Calculated properties

r²SCAN+rVV10 gives Ba<sub>2</sub>La<sub>3</sub>Se<sub>6</sub> [C2/m] an interband contribution to ε<sub>2</sub> at 0.5 eV of 0.49, an interband contribution to ε<sub>2</sub> at 0.75 eV of 0.13, an interband contribution to ε<sub>2</sub> at 1 eV of 0.30, an interband contribution to ε<sub>2</sub> at 1.25 eV of 0.45, an interband contribution to ε<sub>2</sub> at 1.5 eV of 0.44 and an interband contribution to ε<sub>2</sub> at 2 eV of 0.61.
DFT (r2SCAN) gives Ti3NbIr [P-1] an interband contribution to ε<sub>2</sub> at 0.5 eV of 105, an interband contribution to ε<sub>2</sub> at 0.75 eV of 63, an interband contribution to ε<sub>2</sub> at 1 eV of 45, an interband contribution to ε<sub>2</sub> at 1.25 eV of 37, an interband contribution to ε<sub>2</sub> at 1.5 eV of 35 and an interband contribution to ε<sub>2</sub> at 2 eV of 27.